First-principles data

According to r2SCAN+rVV10, against HSE06's band edges, the iron interstitial in monoclinic GeP has a defect donor level below the conduction band edge of 0.33 eV, an acceptor level position above Ev of 1.03 eV and an energy separation between the deepest defect level and the nearest band edge of 0.33 eV.

At the r2SCAN, against HSE06's band edges level, interstitial Pd in GeS2 (I-42d) shows a defect donor level below the conduction band edge of 1.91 eV and an energy separation between the deepest defect level and the nearest band edge of 1.79 eV.